Q: What does GGA-PBEsol give for an isolated Pt adatom on V(110)?
A: The minimum adatom–V distance in the ground-state adsorption geometry is 2.38 Å, the adatom height at the lowest-energy site, relative to the outermost atom of the clean surface is 1.82 Å, the Bader partial charge at the energetically preferred site is -0.95 e and the absolute Hirshfeld spin moment of the adatom at its most stable site is 0.00 Bohr magnetons.